First-principles data

Calculations on BaSrH3Br (C2/m, no. 12) with r2SCAN meta-GGA yield an enthalpy of formation of -1.17 eV atom⁻¹.
With r2SCAN meta-GGA, we obtain for Pd2NiSn (Fm-3m, no. 225) a ρ_calc of 10.73 g/cc, a mean nearest-neighbour distance of 2.697 angstrom, a unit-cell parameter a of 6.228 angstrom and a mean bond length between the Ni site and its 8 nearest neighbours of 2.697 angstrom.